Computed values

DFT (LDA) run on LaCo2Zn5 (space group Immm) finished: N(E) within ~0.4 eV of EF = 0.654 states/eV per atom
hybrid DFT (HSE06) run on Li2MgCoF6 (space group R3) finished: volume = 10.3 Å3/atom
r2SCAN+D3(BJ) run on zirconium sulfide (ZrS) (space group P4/nmm, No. 129), O atom occupying a S lattice site, 1 in 16 finished: N(E) within ~0.4 eV of EF = 0.562 states/eV per atom
DFT (LDA) run on Pb3Sn2S3Se2(100) slab (space group I4mm, No. 107), 8.4 Å film finished: VBM depth below vacuum = 4.74 eV
PET-OMat-S+D3(BJ) (machine-learned potential) run on In6Ga2As7Sb (space group Cm, No. 8), neutral As antisite on the Ga site (site 2 of 2), 48-atom cell, from the pure elements finished: defect formation enthalpy ΔHf = 1.39 eV
DFT (r2SCAN) run on Mg2NbPd3 intermetallic (space group P4/mmm, No. 123), (101) slab, 11.3 Å film finished: N(E) within ~0.2 eV of EF = 0.554 states/eV per atom
PBEsol0 run on Sr4Nb3SbO14 (space group Cm) (remark: doubtful: it includes the strain energy of another functional's geometry) finished: E_mix (ref. Sr2Nb2O7 and Sr2Sb2O7, both Cmc21) = -5.481 meV/atom
hybrid DFT (HSE06) run on Cd4SnSe2Te3 (space group C2, No. 5) finished: N(E) within ~0.4 eV of EF = 0.110 states/eV per atom
hybrid DFT (HSE06) run on BaFe2C2 (space group I4/mmm), neutral Ba vacancy, 25-atom cell, from the pure elements (remark: doubtful: it includes the strain energy of another functional's geometry) finished: defect formation enthalpy ΔHf = 1.13 eV
mBEEF run on rock-salt ZrN, Ru atom occupying a Zr lattice site, 6.25% Ru finished: N(E) within ~0.4 eV of EF = 0.337 states/eV per atom
DFT (r2SCAN) run on Hf3C2N (space group P-3m1), (10-10) surface, 5.6 Å film finished: specific surface energy = 4.06 J/m^2
PET-OMAD-S (machine-learned potential) run on In5CP4 (space group I4/m, No. 87) finished: second-order elastic constant C44 = 24.59 GPa, highest zone-center phonon frequency of the computed cell = 400.3 cm-1, isotropic Poisson ratio (VRH) = 0.306, longitudinal sound velocity vl (polycrystalline) = 4.595 km s⁻¹, transverse wave speed cT in a polycrystalline solid = 2.429 km s⁻¹, θD from elastic constants = 303.1 K
WC run on Hf4AuGeN2 (space group P-6m2, No. 187), neutral Ge vacancy, 32-atom cell, from the pure elements (remark: doubtful: it includes the strain energy of another functional's geometry) finished: defect formation enthalpy ΔHf = 2.37 eV
DFT (LDA) run on HfWCr4 (space group F-43m), neutral Cr vacancy, 24-atom cell, from the pure elements finished: defect formation enthalpy ΔHf = 2.62 eV
DFT (r2SCAN) run on SrCa5O6 (space group C2/m), (010) surface, 15.4 Å film finished: specific surface energy = 1.75 J/m^2
DFT-PBEsol run on TlHgInBrCl5 (space group P1) finished: volume = 30.5 Å3/atom